| formula | space group | theory | remark | one-third of the trace of the high-frequency dielectric tensor | mean κ_lat (T = 300 K) [W/(m K)] | lattice thermal conductivity κ_⊥ (normal to c) at 300 K [W/(m K)] | lattice thermal conductivity in the c direction at 300 K [W/(m K)] | average lattice thermal conductivity of the isotopically pure crystal at 300 K [W/(m K)] | orientationally averaged refractive index in the long-wavelength limit |
|---|---|---|---|---|---|---|---|---|---|
| Al1 Ga1 In1 N3 | #156 | PBEsol | doubtful | 6.432 | 75.60 | 89.28 | 48.24 | 79.75 | 2.536 |